{"compound": "hydroxylated α-Al2O3(1-102), with 4.1 terminal OH and 4.1 bridging OH per nm², after replacing 5.8 OH per nm² by Cl", "system": "1.22 nm^2 surface supercell", "method": "r2SCAN+rVV10", "remark": "a rebuilt layer, which a real surface needn't reach; the starting surface has a lower form", "avg. Bader partial charge, added Cl on 2 Al [e]": -0.83, "mean Cl-Al bond distance for added Cl coordinated to 2 Al [Å]": 2.364}
{"compound": "a-Ga-Zn-O (cation ratio Ga:Zn = 1:1)", "system": "Ga atom (neighbours O at 1.81, 1.82 and 1.88 Å; H at 1.60 Å; nearest metal Ga at 3.14 Å; 1.6 Å from the defect) at interstitial H (charge -1; as H on metal; nearest metals Ga at 1.6 Å, Zn at 1.7 Å, Zn at 2.7 Å, Ga at 2.7 Å and Ga at 3.2 Å)", "method": "LAK on r2SCAN geometries", "remark": "such values missed their lab check; a learned potential made the glass; usually not the lowest form at this charge; includes a lasting rearrangement of the glass; the sign means little, as η is near 1", "C_Q (e²qQ/h) of ⁷¹Ga [MHz]": 13.3, "η_Q": 0.93}
{"compound": "defect complex of an oxygen vacancy and an added sulfur atom near the a-La2O3/a-SiO2 heterointerface", "system": "distance from interface 1 into the amorphous La2O3: 0.5 Å", "method": "HISS", "remark": "one site in one model; one charge is only metastable; the glass itself may hold the carrier; includes a wider rearrangement of the stack; its depth differs with its charge; the same calculation in HSE06 missed its lab check", "defect level (0/-1) above E_V of a-La2O3 [eV]": 5.77}
{"compound": "2H-aluminum nitride", "system": "V_N-Si_Al associate, total spin moment of 0 μB in the 0 charge state and 1 μB in the -1 charge state", "method": "HSE06 hybrid DFT", "acceptor ionization energy (0/-) [eV]": 4.75, "E_c − ε(0/-) [eV]": 0.84}
{"compound": "a-In-Ga-O (cation ratio In:Ga = 3:1)", "system": "O atom (bonded to 3 In and 1 Ga; 3.14 Å from the defect) at an O vacancy (charge +2; the missing O was bonded to 2 In and 2 Ga; nearest metals Ga at 2.0 Å, Ga at 2.1 Å, In at 2.6 Å, In at 2.7 Å and In at 3.6 Å)", "method": "HSE06 on r2SCAN geometries", "remark": "such values missed their lab check; a learned potential made the glass; the sign means little, as η is near 1", "C_Q(¹⁷O) [MHz]": -1.61}
{"compound": "β-Si3N4(0001) with 6.0 × 10¹⁴ NH2/cm² and 6.0 × 10¹⁴ NH/cm²", "system": "etch step (*N)2(*NH)Si(OCH3) + HCl(g) → (*N)2(*NH)SiCl + CH3OH(g) (HCl replacing OCH3), supercell cross-section 1.50 nm²", "method": "RPBE//r2SCAN+rVV10", "remark": "not checked against measurements", "overall reaction energy (isolated reactants to isolated products) [eV]": -0.20, "reaction energy from separated reactants to adsorbed products [eV]": -0.20, "desorption energy E_des of the volatile product [eV]": 0.00}
{"compound": "loss of one H atom from adsorbed CHCCHO to the Rh(100) surface, leaving CHCCO* and H*", "method": "rev-vdW-DF2", "remark": "this method missed its lab check", "forward activation barrier from the adsorbed reactant [eV]": 0.86, "apparent activation barrier, referenced to the gas-phase reactant [eV]": -3.20}
{"compound": "o-phase Hf0.5Zr0.5O2 MIM stack (TiN(111) electrodes, O excess of 5.6 atoms nm⁻²)", "system": "O atom (bonded to 2 Ti at 2.22 to 2.26 Å, 2 Hf at 2.26 Å and 1 La at 2.44 Å; bonded to the added La; 1.6 Å into the orthorhombic Hf0.5Zr0.5O2 from the electrode's outer plane that the polarization points towards) at La on Ti's site (0.3 Å outside the electrode's outer plane that the polarization points towards) in a stack", "method": "r2SCAN ΔSCF", "remark": "atoms' shifts narrowly missed their lab check; one small model of the interface; the oxide has a head-to-head domain wall; the shift's zero is unsure by a few tenths of an eV", "O 1s core-level shift vs. the average line 3–5.5 Å from the metal in pristine orthorhombic Hf0.5Zr0.5O2 [eV]": -0.70}
{"compound": "amorphous multicomponent oxide with In, Ga and Zn cations in a mole ratio of 2:3:1", "system": "O atom (bonded to 2 Ga and 1 Zn; 3.93 Å from the defect) at interstitial H (charge -1; as a hydroxyl; nearest metals Ga at 2.6 Å, Ga at 2.6 Å, Ga at 2.8 Å, Ga at 3.4 Å and Zn at 3.4 Å)", "method": "r2SCAN meta-GGA", "remark": "not checked against measurements; a learned potential made the glass; it may ionize in a larger cell; metals trap two of the electrons, and in HSE06 such forms are almost never as stable as charge +1; without the cell's charged background, about 0.2 eV higher per unit of positive charge; with the core hole its sign may differ", "O 1s binding energy shift without final-state effects, relative to the O average in the defect-free film [eV]": 0.04, "initial-state ΔBE(O 1s) vs. the same atom without the defect [eV]": -0.06}
{"compound": "gas-phase addition pathway from WO2Cl2 + H2S to WO(OH)(SH)Cl2", "method": "ωB97X-D3(BJ)", "charge on the tungsten centre in the product by Hirshfeld partitioning [e]": 0.70}
{"compound": "gold (111) surface, bare before adsorption, with 3.4 × 10¹⁴ F atoms/cm² adsorbed", "system": "0.87 nm^2 surface supercell", "method": "r2SCAN+rVV10", "remark": "from a provisional projection", "bond-averaged F–Au ICOHP for added F with 3-fold Au coordination in an fcc hollow [eV]": -0.78, "ICOBI_avg(F–Au) for fcc-hollow F adatoms each bound to 3 Au": 0.11}
{"compound": "gaseous Fe(C6H6)(C4H6)", "system": "name: (benzene)(butadiene)iron", "method": "ωB97X-D3(BJ)", "Fe Hirshfeld charge [e]": 0.06, "Hirshfeld charge on the benzene ligand [e]": 0.14, "Hirshfeld charge on the butadiene ligand [e]": -0.21}
{"compound": "the reaction HfHF* → HfH* + F* on Hf/N-terminated HfN(100)", "method": "rev-vdW-DF2", "remark": "this method missed its lab check", "forward activation barrier from the adsorbed reactant [eV]": 1.55}
{"compound": "carbon-doped oxide (SiCOH) with one CH3 per Si (amorphous Si22C22O33H66 model)", "system": "reaction Si-CH3 + HBr → Si-Br + CH4 of one molecule with one Si-CH3 bond, at a representative bond of 1.84 Å, the attacked Si has O at 1.63, 1.63 and 1.63 Å and C at 1.84 Å, the leaving C has 3 H and 1 Si at angles of 111°, 111°, 111° to the bond", "method": "r2SCAN on r2SCAN+rVV10 geometries", "remark": "the same calculation in r2SCAN+rVV10 missed its lab check on reaction energies; the glass is a bond-switching model", "energy of reaction (referenced to the free gas and pristine glass, with the byproduct desorbed to the gas phase, negative when favorable) [eV]": -1.00}
{"compound": "gas-phase silyl group transfer between NiCl2 and SiHCl3 producing Ni(SiCl3)Cl and HCl", "method": "r2SCAN-D4//ωB97X-D3(BJ) (ωB97X-V for some structures)", "remark": "not checked against measurements; the saddle lies below the separated products", "activation enthalpy at 298 K relative to the separated reactants on the singlet surface [kJ mol⁻¹]": 29.9}
{"compound": "2H-MoTe2 (P63/mmc) substitutionally doped with tungsten to 5.4×10²⁰ cm⁻³ (4.17% of the molybdenum sites)", "system": "neutral dopants periodically arranged in the layered bulk, cell fixed to the undoped r2SCAN+rVV10 one, spin-orbit interaction omitted", "method": "LAK on r2SCAN+rVV10 geometries", "remark": "not checked against measurements", "ratio of free-carrier concentration in the host bands to dopant concentration": 0.00}
{"compound": "amorphous In-Ga oxide (In:Ga = 1:5)", "system": "Ga atom (bonded to 4 O; 3.47 Å from the defect) at interstitial H (charge +1; as a hydroxyl; nearest metals Ga at 2.5 Å, Ga at 2.6 Å, In at 2.8 Å, Ga at 2.8 Å and In at 2.9 Å)", "method": "HSE06 on r2SCAN geometries", "remark": "such values missed their lab check; a learned potential made the glass", "C_Q (e²qQ/h) of ⁷¹Ga [MHz]": -11.1}
{"compound": "bare Si(100), with buckled dimers (p(2×2))", "system": "one impact of a neutral 25 eV C atom, incident along the normal, on a line that passes 1.79 Å from Si at the top and 0.84 Å from Si 1.4 Å below the top, slab at 0 K", "method": "r2SCAN meta-GGA", "remark": "not checked against measurements; not converged with the k-mesh; one trajectory, not a mean; too near zero to tell its sign", "permanent energy change from the C impact (relaxed slab with the C and any ejected species at rest, vs. untouched slab and free projectile) [eV]": -0.16}
{"compound": "deprotonation of [Pb(C2O4)(H2O)2] to [Pb(C2O4)(OH)(H2O)]⁻ and H⁺ in aqueous solution", "system": "ligand, in any protonation state: oxalate", "method": "DLPNO-CCSD(T)/CBS//B3LYP-D4 plus ωB97M-V/SMD solvation with no outer waters and a literature proton hydration energy", "remark": "the same calculation in ωB97M-V/SMD missed its lab check; the method's mean absolute error on like measurements is 4.4 log units", "pK_a at 25 °C": 11.3}
{"compound": "NbCl5/Si-terminated NbSi2(10-12) with an I precoverage of 5.2 nm⁻²", "system": "cell cross-section 1.53 nm^2", "method": "RPBE//rev-vdW-DF2", "remark": "the same calculation in rev-vdW-DF2 missed its lab check on clean surfaces; it may split as it lands; the clean surface was searched harder than the layer; it binds differently on the clean surface", "weakening of adsorption relative to the clean surface (positive if weaker) [eV]": 1.12}
{"compound": "a-Ga-Zn-O (cation ratio Ga:Zn = 1:5)", "system": "Zn atom (neighbours O at 1.97, 1.99 and 2.03 Å; H at 1.56 Å; nearest metal Zn at 2.90 Å; 1.56 Å from the defect) at interstitial H (charge -1; as H on metal; nearest metals Zn at 1.6 Å, Ga at 2.6 Å, Zn at 2.7 Å, Zn at 3.0 Å and Ga at 3.0 Å)", "method": "r2SCAN meta-GGA", "remark": "such values missed their lab check; a learned potential made the glass; usually not the lowest form at this charge; includes a lasting rearrangement of the glass", "nuclear quadrupole coupling constant C_Q of ⁶⁷Zn [MHz]": 27.7, "η_Q": 0.84}
{"compound": "the reaction CH3CH(CH3)OH* → CH3CH(CH3)O* + H* on Ru(0001) precovered with 1.3 hfac per nm²", "system": "1.59 nm² cell, hfac: hexafluoroacetylacetonate", "method": "rev-vdW-DF2", "remark": "this method missed its lab check on clean surfaces' barriers; the barrier may be too high, as the path starts above the reactants' lowest state; any barrier to entering the layer is left out", "apparent activation barrier, referenced to the gas-phase reactant [eV]": -0.35}
{"compound": "Zn solute at the Σ13 (431)/[-111] symmetrical tilt grain boundary of fcc Cu", "system": "Cu-site substitution at the site of greatest compression, GB area per solute 0.98 nm²", "method": "r2SCAN meta-GGA", "remark": "this method missed its lab check", "dopant or impurity segregation energy, bulk Cu substitutional site as zero (negative if trapped) [eV]": 0.00}
{"compound": "interstitial O in amorphous In-Ga-Zn oxide (In:Ga:Zn = 3:2:1)", "system": "at a site where it rests at charge 0 as a peroxide ion, with O bonded to Ga at 1.89 Å, Ga at 2.06 Å, and O bonded to Ga at 2.08 Å, In at 2.15 Å, In at 2.34 Å", "method": "DD-PBE0", "remark": "a learned potential made the glass; not checked against measurements, and a related check on crystals missed; a single hole may be bound too weakly; one site in one model", "E_c − ε(-/2-) [eV]": 1.70, "ε(-/2-) − E_v [eV]": 1.70}
{"compound": "amorphous Ru46W28N26 with one Ru atom replaced by Sb", "system": "mean across local environments, one per site", "method": "r2SCAN meta-GGA", "remark": "not checked against measurements; a learned potential made the glass; only 1 site gave a value; sites were chosen for an easy hop of the host's atom", "solute–vacancy binding energy for an adjacent Ru vacancy (positive = attraction) [eV]": 0.47}
{"compound": "InGaZnO4 with an amorphous structure", "system": "reaction In-O + HBr → In-Br + H-O of one molecule with one In-O bond, attack at In in 5-fold O coordination, breaking a typical 2.2 Å bond to O, which has 2 Zn and 2 In nearest neighbors and bond angles of 103°, 104° and 105° with that bond", "method": "PBE0-D3(BJ) on r2SCAN+rVV10 geometries", "remark": "a learned potential made the glass", "calculated E_g(Γ) before the molecule arrives [eV]": 3.24}
{"compound": "O interstitial near the amorphous Al2O3/amorphous InGaZn4O7 interface", "system": "host a-Al2O3, depth from interface 1: 4.4 Å, bonded neighbors: 3 Al at q = +2, 4 Al at q = -2", "method": "HISS", "remark": "one site in one model; includes a wider rearrangement of the stack; the defect moves or rebonds away from this site; not converged with the cell's size; its depth differs with its charge; the same calculation in HSE06 missed its lab check", "defect effective U parameter centered on charge state +1 [eV]": 0.42}
{"compound": "the reaction Zr(CH3O)* → Zr* + CH3O* on Si-terminated ZrSi2(021) (axes c < a < b)", "method": "harmonic transition-state theory on RPBE//rev-vdW-DF2", "remark": "a much lower path may exist", "log10(k_1/s⁻¹), forward step, T = 200 °C": -8.8, "log10(k_1/s⁻¹), forward step, T = 300 °C": -5.3, "log10(k_1/s⁻¹), forward step, T = 400 °C": -2.8, "log10 of the backward rate constant in site⁻¹ s⁻¹ at 300 °C and unit coverages": 2.8}
{"compound": "diffusion of the interstitial H along the coincidence interface of Si-terminated CoSi2(111) with Ru(0001)", "system": "coincidence lattice with 7:13 surface cells, θ = 5.2°, ε(Ru) = 2%, 2%", "method": "RPBE", "remark": "the same calculation in r2SCAN missed its lab check; an idealized interface", "energy barrier to migration along [-101] [eV]": 0.44, "energy barrier to migration along [1-21] [eV]": 0.44, "minimum migration barrier over directions, relative to the bulk value [eV]": 0.23, "migration barrier in the easiest direction minus the bulk's, plus the segregation energy [eV]": -0.51}
{"compound": "amorphous Ga-Zn oxide (Ga:Zn = 1:2)", "system": "Zn atom (bonded to 3 O; to 4 O without the defect; 1.54 Å from the defect) at an O vacancy (charge 0; the missing O was bonded to 2 Ga and 2 Zn; nearest metals Ga at 1.5 Å, Zn at 1.5 Å, Ga at 1.9 Å, Zn at 2.9 Å and Ga at 3.5 Å)", "method": "HSE06 on r2SCAN geometries", "remark": "such values missed their lab check; a learned potential made the glass", "nuclear quadrupole coupling constant C_Q of ⁶⁷Zn [MHz]": -11.7}
{"compound": "hexagonal La2O3(0001) + 7.5 HCl/nm² (adsorbed on the bare surface)", "system": "removal of one surface atom as LaCl3(g), 1.20 nm^2 surface supercell", "method": "RPBE//r2SCAN+rVV10", "remark": "not checked against measurements; a rebuilt layer, which a real surface needn't reach; an upper bound", "energy of removal at the most favourable site found, using surface ligands where any are needed [eV]": 4.06}
{"compound": "gaseous MnC12H17N3 in the saturated vapor over solid Mn2(C7H12N3)2(C5H5)2 (C7H12N3 has SMILES C1CN=C2[N-]CCCN2C1)", "system": "molecular crystal, SG P-1, 1 f.u./primitive cell", "method": "rev-vdW-DF2", "remark": "this method missed its lab check on differences between like compounds; melting and decomposition are ignored; this method overstates metal-organics' vapor pressures, on average over tenfold; the crystal's bond lengths may be wrong, to judge by measurements; a very soft mode may overstate the entropy and pressure; this functional's sublimation energies depend on the pseudopotentials", "mole fraction in the saturated vapor at a total pressure of 1 Torr": 0.50}